Simulation summary

MACE-MPA-0+D3(BJ) (machine-learned potential) run on SnGe2SiO8 (space group Pm, #6) finished: K_0 = 223 GPa
MACE-MPA-0 (machine-learned potential) run on Ti2TaNbO8 (space group Immm, #71) finished: K_0 = 196 GPa
PET-OMat-S (machine-learned potential) run on Ga3AlAs3Sb (space group Pmm2, #25) finished: K_0 = 56 GPa
MACE-MPA-0 (machine-learned potential) run on Pb2ZrNbO6 (space group P4/m, #83) finished: K_0 = 147 GPa